LDA run on monoclinic Ge₇Si₄C (space group Cm) finished: average DOS within approximately ±0.4 eV of the Fermi level = 0.077 states/eV per atom
r2SCAN+rVV10 run on cubic CoRuHfSc (space group F-43m), Rh_Co, 1/8 substitution (remark: doubtful: the cells may be in different spin or electronic states, so their differences needn't come from the stated change) finished: average DOS within approximately ±0.4 eV of the Fermi level = 0.356 states/eV per atom, net spin magnetization integrated over the cell = 3.073 Bohr magnetons
rVV10 run on TaW3S8 (space group Imm2) finished: average DOS within approximately ±0.4 eV of the Fermi level = 0.258 states/eV per atom
HSE06 run on ScAl2Si2 (space group P-3m1), Mn substituting for Sc, 16.7% Mn (remark: doubtful: the k-mesh, or the interpolation on it, may be too coarse) finished: average DOS within approximately ±0.4 eV of the Fermi level = 0.260 states/eV per atom
optB86b-vdW run on hexagonal palladium silicide, Mn_Si (site 1 of 2), 16.7% Mn doping finished: average DOS within approximately ±0.4 eV of the Fermi level = 0.347 states/eV per atom, DOS spin polarization near E_F = 8.97 %, net spin magnetization integrated over the cell = 4.622 Bohr magnetons, highest spin moment of any atom = 3.900 Bohr magnetons
BEEF-vdW run on triclinic Pt₄Se₅STe₂ (space group P1) finished: average DOS within approximately ±0.4 eV of the Fermi level = 0.293 states/eV per atom
r2SCAN+rVV10 run on hexagonal NiTaSi (space group P-62m) finished: average DOS within approximately ±0.4 eV of the Fermi level = 0.632 states/eV per atom
PBEsol run on infinite-layer SrCuO2 (space group P4/mmm), Fe substituting for Cu, 1 in 8 (remark: doubtful: the cells may be in different spin or electronic states, so their differences needn't come from the stated change) finished: average DOS within approximately ±0.4 eV of the Fermi level = 0.195 states/eV per atom